With r2SCAN+rVV10, we obtain for tetragonal (P42/nmc) Hf0.5Zr0.5O2 with Ba on 3.12% of the cation sites and Ta on 6.25% of the cation sites (stress-free, one quasi-random Zr15Hf14Ta2BaO64 cell) (remark: not checked against measurements; the tetragonal cell is distorted, and is tetragonal only on average) a Hill bulk modulus, BH of 149 GPa and a modulus of rigidity (Hill average) of 57 GPa.